First-principles data

pristine α-Al₂O₃(0001), N atom (in C4H12NSi; bonded to 2 C and Si, and to Al of the surface) of reacted SiMe2(NMe2)2 (split into C4H12NSi (on Al and O) and C2H6N (on Al)), surface coverage 0.73 nm⁻² / HSE06 ΔSCF on r2SCAN+rVV10 geometries (remark: its lab check passed, but had no case like this; other products may be lower) / N 1s BE (vs. E_vac of the adsorbate-free surface, one-point calibration to experiment): 404.70 eV
NH₂/NH-terminated β-Si₃N₄(0001) with 6.0 NH₂ nm⁻² and 6.0 NH nm⁻², surface N atom (bonded to H and Si, and to Si of the adsorbate; donating an H bond to N; level with the adsorbate-free surface's top heavy atom) beside the adsorbed product of the step N-Si(SiCl3)Cl2* + NH3 → N-Si(SiCl3)Cl(NH2)* + HCl (earlier: Si2Cl6 binds at N-H and loses Cl as HCl; SiCl3 = trichlorosilyl), surface coverage 0.67 nm⁻² / r2SCAN ΔSCF on r2SCAN+rVV10 geometries (remark: its lab check passed, but had no case like this; the product may have lower forms) / N 1s BE (vs. E_vac of the adsorbate-free surface, one-point calibration to experiment): 401.56 eV / E_B(N 1s) − E_B(substrate N 1s): 1.14 eV / initial-state component of the N 1s binding energy shift with respect to the substrate line: 0.82 eV / relaxation contribution to the N 1s chemical shift with respect to the substrate peak: 0.32 eV
clean (110)-oriented NiAl surface, N atom (bonded to 2 C and Si) of intact adsorbed SiH2(NMe2)2, surface coverage 1.08 nm⁻² / PBEsol ΔSCF on r2SCAN+rVV10 geometries (remark: its lab check passed, but had no case like this; the hole is probably overscreened in this small cell) / binding energy E_b of the nitrogen 1s level with respect to the Fermi energy after calibration to one experimental line: 399.00 eV
clean (100)-oriented TiN surface, surface N atom (bonded to 5 Ti, and to Mo of the adsorbate; level with the adsorbate-free surface's top heavy atom) beside the adsorbed product of the step MoCl5 → MoCl4* + Cl*, surface coverage 0.86 nm⁻² / r2SCAN ΔSCF on r2SCAN+rVV10 geometries (remark: its lab check passed, but had no case like this; the product may have lower forms) / binding energy E_b of the nitrogen 1s level with respect to the Fermi energy after calibration to one experimental line: 397.73 eV / E_B(N 1s) − E_B(substrate N 1s): 0.51 eV / initial-state component of the N 1s binding energy shift with respect to the substrate line: 0.58 eV / relaxation contribution to the N 1s chemical shift with respect to the substrate peak: -0.07 eV
bare Mo(110) surface, N atom (bonded to C and N, and to 2 Mo of the surface) of intact adsorbed benzotriazole, surface coverage 0.89 nm⁻² / r2SCAN ΔSCF on r2SCAN+rVV10 geometries (remark: its lab check passed, but had no case like this) / binding energy E_b of the nitrogen 1s level with respect to the Fermi energy after calibration to one experimental line: 399.40 eV
bare Ru(0001), N atom (in C6H18N3Sn; bonded to 2 C and Sn, and to Ru of the surface; one of 2 alike) of reacted Sn(NMe2)4 (split into C6H18N3Sn (on Ru) and C2H6N (on Ru)), coverage 0.99 per nm² / r2SCAN ΔSCF on r2SCAN+rVV10 geometries (remark: its lab check passed, but had no case like this; other products may be lower) / binding energy E_b of the nitrogen 1s level with respect to the Fermi energy after calibration to one experimental line: 398.41 eV
hydroxylated α-cristobalite SiO₂(101) (single silanols, 4.9 OH/nm²), N atom (in a molecule with no bond to the surface; bonded to 2 C; accepting an H bond from O) of intact adsorbed imidazole, surface coverage 0.61 nm⁻² / HSE06 ΔSCF on r2SCAN+rVV10 geometries (remark: its lab check passed, but had no case like this) / N 1s BE (vs. E_vac of the adsorbate-free surface, one-point calibration to experiment): 404.63 eV
(101̄0)-oriented AlN whose outermost Al atoms each carry one NH₂ and whose outermost N atoms each carry one H, surface N atom (bonded to H and Al, and to Hf of the adsorbate; accepting an H bond from N; level with the adsorbate-free surface's top heavy atom) beside the adsorbed product of the step N-H* + Hf(NMe2)4 → N-Hf(NMe2)3* + HNMe2, surface coverage 1.08 nm⁻² / PBEsol ΔSCF on r2SCAN+rVV10 geometries (remark: its lab check passed, but had no case like this; the product may have lower forms) / N 1s BE (vs. E_vac of the adsorbate-free surface, one-point calibration to experiment): 400.21 eV / E_B(N 1s) − E_B(substrate N 1s): -0.73 eV